## MgScCo4 [F-43m]
OFR2 results
electronic density of states near the Fermi level (within about 0.4 eV): 1.001 states/eV per atom
spin polarization near the Fermi level: -57.60 %
max. atomic spin moment m$_s$: 1.381 Bohr magnetons

## Ru1 V4 W1 [P4/mmm]
r2SCAN+SOC results
electronic density of states near the Fermi level (within about 0.4 eV): 0.683 states/eV per atom